Formula  Space group  Method  Remark  Mixing enthalpy with respect to P3m1 Hg₃STe₂ and P3m1 Zn₃STe₂ [meV/atom]
Hg₅S₃Te₆Zn₄  P1  r2SCAN0  doubtful: it includes the strain energy of another functional's geometry  12.51